First-principles data

the study of adsorption in BEEF-vdW (on RPBE's structures) predicts that the (10-10) surface of HoNiCu4 [P-6m2] has a standard deviation σ_BEEF of the binding energy of adsorbed OH of 0.34 eV, a σ_BEEF-vdW(ΔE_ads(Cl)) of 0.25 eV and a BEEF-vdW ensemble uncertainty in the adsorption energy difference between Cl and OH of 0.13 eV.